{"formula": "CaMg3La2", "sg": "P4/mmm", "xc": "sX-LDA", "electronic density of states near the Fermi level (within about 0.2 eV) [states/eV per atom]": 0.834}
{"formula": "CdMg4O5", "sg": "I-4m2", "xc": "DFT-PBEsol", "remark": "without LO-TO splitting", "highest optical phonon frequency at Γ [cm^-1]": 634}
{"formula": "AsSeBr", "sg": "No. 156", "xc": "HSE06+D3(BJ)", "conduction-band effective mass [m_e]": 0.37}
{"formula": "Sc-Mg compound ScMg3", "sg": "No. 194", "xc": "DFT (r2SCAN)", "ρ_calc [g cm⁻³]": 2.144, "mean nearest-neighbour (NN) spacing [Å]": 3.151, "cell parameter a [Å]": 6.434, "c-axis length [Å]": 5.093, "mean bond length between the Mg site and its 12 nearest neighbours [Å]": 3.184}
{"formula": "Ti6N2O", "sg": "No. 162", "xc": "SevenNet-0 (machine-learned potential)", "cell volume per atom [Å³/atom]": 12.3}
{"formula": "ordered Ba2Si0.5Ge0.5", "sg": "No. 166", "xc": "DFT (LDA)", "formation energy from the elements [eV per atom]": -0.40}
{"formula": "PbGe2SeTe2", "sg": "P3m1", "xc": "DFT (LDA)", "isotropic shear modulus μ (Hill approximation) [GPa]": 29.82, "Hill-averaged Young's modulus [GPa]": 73.10, "c11 [GPa]": 101.7, "c12 [GPa]": 22.15, "c13 [GPa]": 28.18}
{"formula": "ZrTaSnS6 (zirconium tantalum tin sulfide)", "sg": "No. 156", "xc": "r²SCAN+rVV10", "electronic density of states near the Fermi level (within about 0.2 eV) [states/eV per atom]": 0.276}
{"formula": "Fr5HCl4", "sg": "No. 87", "xc": "LAK", "remark": "doubtful: it includes the strain energy of another functional's geometry", "formation energy from the elements [eV per atom]": -1.80}
{"formula": "Na3Sr3AsSb2", "sg": "No. 189", "xc": "PET-OMat-S (machine-learned potential)", "c44 [GPa]": 24.06, "Poisson's ratio νH in the Hill approximation": 0.209, "aggregate compressional wave velocity VP [km/s]": 3.902, "polycrystalline shear wave velocity [km/s]": 2.366, "elastic Debye temperature θD [K]": 247.9}
{"formula": "magnesium fluorotitanate", "sg": "No. 12", "xc": "DFT (LDA)", "remark": "doubtful", "hole effective mass mh* harmonically averaged over directions [m_e]": 3.522}
{"formula": "TeS2", "sg": "R-3m", "case": "-1% biaxial strain in the (0001) plane", "xc": "rVV10", "remark": "without LO-TO splitting", "highest optical phonon frequency at Γ [cm^-1]": 280}